r²SCAN + Boltzmann transport with electron-phonon scattering run on Heusler Ni2ZrIn (Fm-3m) (remark: this method missed its lab check on Hall coefficients for a constant mean free path) finished: ordinary low-field Hall coefficient RH at 295 K (negative for electrons) = -0.649 ×10⁻¹⁰ m³/C, 295 K carrier Hall mobility (phonon scattering only) = 1.3 cm² V⁻¹ s⁻¹
RPBE + dilute-defect thermodynamics run on RhAl (rhodium aluminide) (Pm-3m), Al vacancy (remark: the same calculation in r2SCAN missed its lab check on diffusion in compounds) finished: effective defect formation energy E_f,eff from the local Arrhenius slope of concentration at 300 °C, stoichiometric compound = 0.76 eV, apparent activation energy of defect formation at 300 °C for a 0.2 at.% Al excess = 1.52 eV, apparent activation energy of defect formation at 300 °C for a 0.2 at.% Rh excess = 0.00 eV